Calculated properties

According to SevenNet-0 (machine-learned potential), Fe4PtNi5 in C2/m (remark: without LO-TO splitting) has a highest-frequency Γ mode without LO–TO splitting of 260 cm^-1.
According to rVV10, GeMnSe4 in #12 has an incompressibility of 43 GPa.
At the HSE level, Al4AsSb3 in #121 shows an average volume per atom of 27.6 Å³ per atom.
According to r²SCAN, MgRhF6 (magnesium rhodium fluoride) in #143 has a calculated density of 4.141 g cm⁻³, a mean nearest-neighbour distance of 1.908 angstrom, a cell parameter a of 4.987 angstrom and a cell length c of 13.47 angstrom.
At the GGA-PBEsol level, the V-Co-Ga compound VCo4Ga3 in #123 (remark: doubtful) shows a magnetic moment per atom of 0.29 μB per atom.
At the r²SCAN level, TiPbAs2O8 in #12 shows a reciprocal of the direction-averaged inverse hole effective mass of 1.081 m0 and a median optical transition energy of 7.233 eV.
According to r²SCAN, V8Ge (vanadium germanide) in #139 has a calculated density of 6.618 g cm⁻³, a mean nearest-neighbour distance of 2.566 angstrom, a cell parameter a of 8.850 angstrom, a cell length c of 3.076 angstrom and an average distance from the V site to its 12 nearest neighbors of 2.709 angstrom.
At the r²SCAN level, Cd2Ti2SnO8 in C2/m shows a theoretical electronic band gap of 3.03 eV.
According to GGA-PBEsol, the Sc-Mn-Ga compound ScMnGa in #129 has a magnetic moment per atom of 0.69 μB per atom.
According to HSE06+D3(BJ), TiZrPtS6 (titanium zirconium platinum sulfide) in #156 has a theoretical electronic band gap of 0.91 eV.
At the MVS level, the Ta-Nb-Mo compound Ta4NbMo5 in #123 shows a theoretical electronic band gap of 0.00 eV.
At the DD-RSH-CAM level, Sn2Ge3O8 in #12 (lattice fixed to that of Zn2Ge3O8) shows a theoretical electronic band gap of 2.96 eV.
According to GGA-PBEsol, Cs2TeO3 in #150 has an average volume per atom of 25.9 Å³ per atom.
At the r²SCAN level, Hg6TeS5 in P31m shows a VRH shear modulus G of 14.05 GPa, a VRH Young's modulus of 38.77 GPa, a C11 of 72.84 GPa, a C12 of 46.36 GPa, a C13 of 39.84 GPa and a C33 of 87.06 GPa.
According to GGA-PBEsol, Li2MgSnTe4 (lithium magnesium tin telluride) in #82 has an average volume per atom of 32.3 Å³ per atom.
At the r²SCAN level, the Pd-Ag compound Pd4Ag5 in #71 shows a cell parameter a of 2.855 angstrom, a cell length b of 8.536 angstrom, a cell length c of 11.90 angstrom, a calculated density of 11.05 g cm⁻³, a mean nearest-neighbour distance of 2.805 angstrom and a distance from silver to the closest atom in its first coordination shell of 2.796 angstrom.